hydroxylated monoclinic HfO2(001), with 7.6 bridging OH per nm², surface Hf atom (bonded to 6 O and H; 1.1 Å below the adsorbate-free surface's top heavy atom) beside reacted B2H6 (rearranged), coverage 0.95 per nm² by PBEsol ΔSCF on r2SCAN+rVV10 geometries (remark: its lab check passed, but had no case like this; other products may be lower; less sure for a transition metal in a compound) => core-level Hf 4f7/2 binding-energy shift (relative to the substrate's own line) 0.25 eV